Calculated properties

BaPdCu2 (R3m) | r2SCAN | ΔEf: -0.23 eV/atom
monoclinic TiMoF₆ (C2/m) | r2SCAN+U | average QTAIM charge of Ti: 2.25 e | average QTAIM charge of Mo: 2.25 e | average QTAIM charge of F: -0.75 e
tetragonal BaAc₂PtO₅ (P4/mbm) | r2SCAN shifted to the HSE06 gap | n(0): 2.18 | clamped-ion dielectric permittivity ε(∞): 4.75 | refractive index n (λ = 589 nm): 2.24 | double refraction at long wavelengths: 0.016 | birefringence Δn at 589 nm: 0.015 | Abbe number: 25
La3NiPt8 (Cm) | r2SCAN | Fermi-level density of states g(EF) in the presence of SOC: 0.61 per eV per atom | cohesive energy including spin-orbit coupling: 5.66 eV/atom